MoRbTeO6 in P312 was studied in LDA+SOC, where its calculated band gap equals 0.00 eV. GaKF3 in P-1 was studied in PBEsol+D3(BJ), where its calculated band gap equals 4.82 eV. AlAg4Y in F-43m was studied in HSE06, where its calculated band gap equals 0.00 eV. IrCd2 in Fm-3m was studied in N12-SX, where its calculated band gap equals 0.00 eV. Within r2SCAN, η-Ti3N2 is found to have a calculated band gap of 0.00 eV. SnInLaY in F-43m was studied in HSE06, where its calculated band gap equals 0.00 eV. Within HSE03, TlNi2Pd in P4/mmm is found to have a calculated band gap of 0.00 eV. Within HSE06, AgTaCl6 in R-3 (+0.75% biaxial strain in the (0001) plane) is found to have a calculated band gap of 3.37 eV. RhLiRb2Br6 in P-3m1 (+3% axial strain along [11-20] at fixed cross-section) was studied in HSE06, where its calculated band gap equals 2.82 eV. TaAs2 in P6422 was studied in GW (G0W0@PBEsol), where its calculated band gap equals 0.00 eV. Within LDA, Ba2Cd2Au4ZnCu in C222 is found to have a calculated band gap of 0.00 eV. Within r2SCAN, Al2Ga5P3Sb4 in R3m ((0001)-plane biaxial strain: -3%) is found to have a calculated band gap of 0.00 eV.